First-principles data

HfTiRh4Zn2 (#123)
functional: r2SCAN
average interband ε₂ between 800 and 2500 nm: 45

NbMnCo (#74)
functional: r2SCAN
Drude plasma frequency: 3.30 eV
vF,rms: 2.39 ×10⁵ m/s
electrical resistivity times electron MFP: 11.7 ×10⁻¹⁶ Ω m²
ħω_p,min: 3.19 eV
largest intraband plasma frequency: 3.40 eV
resistivity scaling figure of merit ρλ for the best axis: 11.4 ×10⁻¹⁶ Ω m²

W7Mo4Cr (#1)
functional: r2SCAN
resistivity × MFP, worst axis: 13.2 ×10⁻¹⁶ Ω m²

Ba8Pt5 (#38)
functional: r2SCAN
Ba–Pt nearest-neighbor distance: 3.11 Å

BaSrCl2F2 (P4mm)
functional: r2SCAN
Sr quadrupolar coupling constant CQ (absolute value): 14.0 MHz
frequency of the uppermost Sr NQR line: 2.33 MHz
principal EFG component Vzz at the F site: -1.18 ×10²¹ V/m²
electric field gradient asymmetry η at the fluorine nucleus: 0.79

Sr2HfCl8 (#12)
functional: r²SCAN+rVV10
density of states effective mass for electrons: 4.8 m₀
NC (300 K): 2.6e+20 cm^-3
energy separation to the next conduction band: 0.15 eV
effective mass of holes: 2.9 m₀
hole DOS effective mass: 3.9 m₀
effective density of states in the valence band at 300 K: 1.9e+20 cm^-3

RaEu2F8 (#12)
functional: r2SCAN
net spin moment: 0.0 Bohr magnetons per atom

Ra3ThTe7 (#44)
functional: r²SCAN+rVV10
mean Bader basin volume V_Bader of Ra: 33.1 Å^3
mean Bader basin volume V_Bader of Th: 23.3 Å^3
mean Bader basin volume V_Bader of Te: 45.4 Å^3

Fr(NH3)NH2 (#62)
functional: HSE06
theoretical bandgap: 3.5 eV

Ba3SrS4 (#123)
functional: r²SCAN+rVV10
hull distance: 20 meV atom⁻¹
crystal binding energy relative to isolated atoms: 5.05 eV per atom
theoretical density: 4.15 g cm⁻³

CuAg5 (P4/mmm)
functional: r2SCAN
volume per atom: 16 Å³/atom

Hf3ZrAl8 (#156)
functional: r2SCAN
mean atoms-in-molecules (AIM) charge on Hf: 0.88 e
mean atoms-in-molecules (AIM) charge on Zr: 0.98 e
mean atoms-in-molecules (AIM) charge on Al: -0.45 e

Y4InGa3 (#25)
functional: r2SCAN
net spin moment: 0.1 Bohr magnetons per atom

CePH (#194)
functional: HSE06
theoretical lowest direct bandgap: 0.85 eV
theoretical SOC-corrected band gap: 0.84 eV

Na2Mn2USe6 (#12)
functional: r²SCAN+rVV10
N(EF) with SOC: 0.18 per eV per atom

YbPS4 (#142)
functional: r2SCAN
mean atoms-in-molecules (AIM) charge on Yb: 1.87 e
mean atoms-in-molecules (AIM) charge on P: 1.71 e
mean atoms-in-molecules (AIM) charge on S: -0.90 e

Sc3PtGa3Ge2 (#189)
functional: r2SCAN
small-sphere absorption in water over the 400–700 nm range: 9.8 μm²/μm³
small-sphere absorption in water over the 700–1350 nm range: 4.2 μm²/μm³

RbLi2AsS4 (I-42m)
functional: HSE06
theoretical bandgap: 3.0 eV

C30H22Co2N4O10 (#2)
functional: r²SCAN+rVV10
second-order elastic constant C44: 22.7 GPa
second-order elastic constant C55: 38.0 GPa
second-order elastic constant C66: 12.5 GPa
second-order elastic constant C14: -8.7 GPa
second-order elastic constant C15: 17.1 GPa
second-order elastic constant C16: -12.7 GPa

Ti4Ta4Nb3 (C2/m)
functional: r2SCAN
Ta–Nb nearest-neighbor distance: 2.77 Å
Ti–Nb nearest-neighbor distance: 2.78 Å
Ti–Ta nearest-neighbor distance: 2.83 Å

YTi2CoIr (#107)
functional: r2SCAN
N(EF) with SOC: 0.70 per eV per atom
atomization energy per atom with SOC: 5.44 eV per atom

LaNiZr2N4 (#63)
functional: r2SCAN
principal EFG component Vzz at the La site: -10.3 ×10²¹ V/m²
electric field gradient asymmetry η at the lanthanum nucleus: 0.65
La quadrupolar coupling constant CQ (absolute value): 51.5 MHz
frequency of the uppermost La NQR line: 10.5 MHz
principal EFG component Vzz at the Ni site: -3.75 ×10²¹ V/m²
electric field gradient asymmetry η at the nickel nucleus: 0.59

CaLaMg2Sn2 (#164)
functional: r2SCAN
mean atoms-in-molecules (AIM) charge on Ca: 1.27 e
mean atoms-in-molecules (AIM) charge on La: 1.28 e
mean atoms-in-molecules (AIM) charge on Mg: 1.36 e
mean atoms-in-molecules (AIM) charge on Sn: -2.63 e

La2Mg15Al2 (#166)
functional: r2SCAN
nearest-neighbour Al–Al distance: 2.78 Å
nearest-neighbour Mg–Mg distance: 2.93 Å
La–Al nearest-neighbor distance: 3.48 Å